Calculated properties

polar orthorhombic (Pca21) ZrO2 with Y on 6.25% of the cation sites and Nb on 6.25% of the cation sites, (001) film at +2% biaxial strain, one quasi-random Zr28Y2Nb2O64 cell, uniform polarization reversal with oxygen crossing the cation planes, through Pbcm by r2SCAN+rVV10 -> average volume per cation in the transition-state structure 33.85 Å^3, calculated bandgap energy (at the transition state) 3.34 eV
β-ZrF4 (100) facet, reaction Zr(CH3COO)4* → Zr vacancy + Zr(CH3COO)4(g) at a top Zr atom (originally bonded to 6 F), 1.54 nm² surface cell by HSE06-D3(BJ)//r2SCAN+rVV10 (remark: not checked against measurements; a state may be metastable) -> etch product desorption energy 3.98 eV
thermal ALD of CoSi2 on Co/Si-terminated CoSi2(110) from CoH(PF3)4, then Si3H8, doses: 10 Pa for 2 s then 100 Pa for 10 s, with 5 s purges by a mean-field microkinetic model on rev-vdW-DF2 (worse than guessing on published processes) (remark: this model missed its lab check; growth from the precursor alone may be false; some by-products' volatility is assumed; no growth of CoSi2; that may be false, as this functional puts deposition too far uphill; not yet steady) -> net Co GPC at 100 °C 0.0072 atoms/nm², net Si GPC at 100 °C 0.015 atoms/nm²
wurtzite AlN in P63mc, defect pair of a substitutional Hf impurity at the Al site and the N vacancy, M_tot = 1 μ_B at q = +3, M_tot = 0 μ_B at q = +2 by r²SCAN (remark: the pair isn't bound at some charges; one charge would lose its carrier to a band; such values missed their lab check) -> reorganization energy in charge state +3, from the optimized geometry of charge state +2 0.90 eV, Huang–Rhys factor in charge state +3, starting from the geometry of charge state +2 27, effective phonon energy ħΩ in charge state +3, along the +3/+2 configuration coordinate 28 meV, reorganization energy in charge state +2, from the optimized geometry of charge state +3 1.04 eV, Huang–Rhys factor in charge state +2, starting from the geometry of charge state +3 27, effective phonon energy ħΩ in charge state +2, along the +3/+2 configuration coordinate 33 meV
the reaction Al(C2H5)2Cl* → Al(C2H5)2* + Cl* on Al/Rh-terminated RhAl(110) by harmonic transition-state theory on RPBE//rev-vdW-DF2 -> common logarithm of the reaction probability per molecule striking the surface from the gas at 300 °C -2.1
wurtzite GaN in P63mc, Co on Ga's site, charge +1, spin 5/2, about C3v symmetry, nucleus: N with 1 Co at 1.90 Å and 3 Ga at 1.99 Å, 1.9 Å from the atom with the most spin by r2SCAN on HSE06 geometries -> e²Qq/h (¹⁴N) -0.16 MHz, atomic spin population (Voronoi partitioning) 0.362 electrons
beta-Ga2O3 in C2/m, Ca on Ga's site next to Fe on Ga's site, charge +1, spin 3/2, on the Ga site with 6 O at a mean 2.00 Å and the Ga site with 6 O at a mean 2.00 Å, about C1 symmetry, nucleus: O with 1 Fe at 1.91 Å and 3 Ga at 1.91 to 2.25 Å, 1.91 Å from the atom with the most spin by r2SCAN on HSE06 geometries (remark: the ground state is unsure; in a test radical the isotropic part was over 25% off the all-electron value) -> ¹⁷O isotropic hyperfine coupling constant -1.28 MHz, anisotropic part b of the ¹⁷O hyperfine interaction (A∥ = a_iso + 2b) 3.37 MHz
CoCl2* → CoCl* + Cl* on Co-precovered Al/Co-terminated CoAl(110) (17.6 Co/nm²), surface cell area 0.91 nm² by harmonic transition-state theory on r2SCAN+rVV10//rev-vdW-DF2 (remark: the same calculation in rev-vdW-DF2 missed its lab check on clean surfaces' barriers; the energy of spin polarization is rev-vdW-DF2's; it may split as it lands; the barrier may be too high, as the path starts above the reactants' lowest state; the slab's lower magnetic state isn't used; may be off by tenths of an eV, from the treatment of spin) -> log10(k_f/s⁻¹) at 200 °C 10.3, log10(k_f/s⁻¹) at 300 °C 10.7, log10(k_f/s⁻¹) at 400 °C 11.0